DFT results

According to HSE06 ΔSCF on r²SCAN geometries, a Ga atom (neighbours O at 1.83, 1.84 and 1.86 Å; H at 1.59 Å; nearest metal Zn at 2.91 Å; 1.59 Å from the defect) at an O vacancy holding one H (charge -1; as H on metal; the missing O was bonded to 1 In, 1 Ga and 1 Zn; nearest metals Ga at 1.8 Å, Zn at 2.1 Å, In at 2.6 Å, Zn at 2.7 Å and Zn at 3.3 Å) in amorphous InGaZnO₄ (a-InGaZnO₄) (remark: not checked against measurements; a learned potential made the glass; it may ionize in a larger cell; metals trap two of the electrons, and in HSE06 such forms are almost never as stable as charge +1; includes a lasting rearrangement of the glass; without the cell's charged background, about 0.2 eV higher per unit of positive charge) has a ΔBE(Ga 2p) relative to the Ga mean in the defect-free film of -0.05 eV.